Computed values

gaseous AuCl(PH3), name: chloro(phosphine)gold
functional: CCSD(T)//ωB97X-D3(BJ)
remark: not checked against measurements; this method's vertical and adiabatic electronic energies are in an impossible order, so at least one is poor
vertical electron affinity (VEA): 0.36 eV

gaseous Fe(CO)3(OH2), name: aquatricarbonyliron
functional: B2GP-PLYP-D3(BJ)//ωB97X-D3(BJ)
remark: not checked against measurements; spin-contaminated; this method's vertical and adiabatic electronic energies are in an impossible order, so at least one is poor
vertical electron affinity (VEA): 0.34 eV

gaseous CoF(iPr-amd), name: (N,N'-diisopropylacetamidinato)fluorocobalt
functional: r2SCAN-D4//ωB97X-D3(BJ)
remark: not checked against measurements
vertical electron affinity (VEA): 0.58 eV
adiabatic electron affinity Eea: 0.88 eV
vertical detachment energy (VDE) of the anion: 1.51 eV

gaseous CoMe(CO)3, name: tricarbonyl(methyl)cobalt
functional: CCSD(T)//ωB97X-D3(BJ)
remark: not checked against measurements; a ground state's spin is unsure
vertical electron affinity (VEA): 0.75 eV

gaseous TiF4(py), name: tetrafluoro(pyridine)titanium
functional: r2SCAN-D4//ωB97X-D3(BJ)
remark: not checked against measurements; this method's vertical and adiabatic electronic energies are in an impossible order, so at least one is poor
vertical electron affinity (VEA): 0.82 eV
AEA to a weakly bound anionic complex of fragments: 0.70 eV

gaseous Cr(CO)4(PH3), name: tetracarbonyl(phosphine)chromium
functional: r2SCAN-D4//ωB97X-D3(BJ)
remark: not checked against measurements
vertical electron affinity (VEA): 1.64 eV
adiabatic electron affinity Eea: 1.97 eV
vertical detachment energy (VDE) of the anion: 2.19 eV